Calculated properties

MnBaO₂ (P3₁21) by HSE06 => volume 18 Å³ per atom
ordered Zr₀.₇₅Ti₀.₂₅O₂ (P4̄3m), under 2.5 GPa by r2SCAN+rVV10 => volume 11 Å³ per atom
Sn₆GeSi₅ (P3m1) by SOGGA => volume 27 Å³ per atom
BaSe₆ (C2/c) by SOGGA => volume 26 Å³ per atom